First-principles data

Formula	Theory	Remark	Energy at the lower step edge relative to the terrace [eV]
isolated Au adatom at the B-type step (triangular microfacet) on Pd(111)	RPBE	the slab's magnetism may be an artefact	-0.485
single Pt adatom at a type-A step edge (square microfacet) of Hf(0001)	RPBE	the program warned about an electronic state; the slab's magnetism may be an artefact	-0.365
single Hf adatom at a type-A step edge (square microfacet) of Re(0001)	DFT (PBEsol)	-	-1.185
single Ir adatom at a type-A step edge (square microfacet) of Al(111)	r2SCAN+rVV10	the adatom is metastable, as it's lower once it enters or rearranges the surface	-1.615
single Ir adatom at a type-A step edge (square microfacet) of Pt(111)	DFT (PBEsol)	functionals disagree on its spin	-1.570
a single Ti adatom at a close-packed step of V(110)	DFT (PBEsol)	-	-0.857